First-principles data

Task: estimate the HSE06-D3(BJ)//r2SCAN+rVV10 result for the reaction Ga(OCH3)2* + F* + CH3OH(g) → Ga(OCH3)3* + HF(g) at a top Ga atom (originally bonded to 6 F) on GaF3(01-12) surface at a six-coordinate site (2.01 nm² cell) (remark: not checked against measurements; a state may be metastable).
Answer: reaction energy of the ligand uptake step 0.42 eV

Q: What does HSE06 give for one Cl atom replacing one O atom in amorphous In-Ga-Zn oxide (In:Ga:Zn atomic ratio 1:3:6) (at an O site originally bonded to Zn at 1.93 Å, Zn at 1.98 Å, Zn at 2.00 Å, Zn at 2.11 Å) (remark: a learned potential made the glass; not checked against measurements; one site in one model)?
A: The Fermi level, counted upwards from the conduction band minimum, at which the ion takes two electrons and parts into a neutral O vacancy and a distant ion (charge +1) is 0.51 eV.

Q: What does r2SCAN+rVV10 give for the removal of one surface atom as RuCl3(g) on Ru(10-10) + 8.7 Cl/nm² (adsorbed on the bare surface) (0.92 nm² cell) (remark: not checked against measurements; an upper bound; its electronic state is in doubt; r2SCAN+rVV10's magnetism here may be an artefact)?
A: The lowest-energy removal cost among the sites examined, any ligands taken off the surface is 7.95 eV.

Q: What does r²SCAN give for an In atom (bonded to 6 O at 2.06 to 2.41 Å) (the higher in coupling of 2 such) in non-crystalline In–Ga–Zn oxide with [In]:[Ga]:[Zn] = 3:2:1 (defect-free, quenched sample 4) (remark: such values missed their lab check, which had only other elements; a learned potential made the glass)?
A: The ¹¹⁵In quadrupolar coupling constant C_Q is 234 MHz and the electric field gradient asymmetry parameter is 0.40.